First-principles data

With r2SCAN meta-GGA, we obtain for an O atom (bonded to 1 In, 1 Ga and 2 Zn; 3.63 Å from the defect) at interstitial H (charge +1; as a hydroxyl; nearest metals Ga at 2.3 Å, Zn at 2.5 Å, Zn at 2.5 Å, In at 2.6 Å and Zn at 2.7 Å) in amorphous InGaZnO4 (remark: such values missed their lab check; a learned potential made the glass) a ¹⁷O quadrupole coupling constant (C_Q) of -2.82 MHz and an asymmetry parameter of the nuclear quadrupole interaction of 0.40.
With r2SCAN meta-GGA, we obtain for an O atom (bonded to 2 In and 2 Zn; 2.95 Å from the defect) at interstitial H (charge -1; as H on metal; nearest metals Zn at 1.7 Å, Zn at 1.7 Å, Ga at 2.6 Å, Zn at 2.7 Å and Ga at 3.0 Å) in non-crystalline In–Ga–Zn oxide with [In]:[Ga]:[Zn] = 1:3:6 (remark: such values missed their lab check; a learned potential made the glass; usually not the lowest form at this charge) a ¹⁷O quadrupole coupling constant (C_Q) of 2.59 MHz and an asymmetry parameter of the nuclear quadrupole interaction of 0.54.